Experiment gives CuWO4 (P-1) a formation enthalpy of -1105 kJ/mol, or -1.9088 eV/atom (298 K). With HSE, we obtain for triclinic CuWO4 in P-1 a formation energy from the elements of -1.7 eV atom⁻¹. Calculations on LaOs2 in P63/mmc with BLYP yield a μ_spin(Os) of 0.00 μB.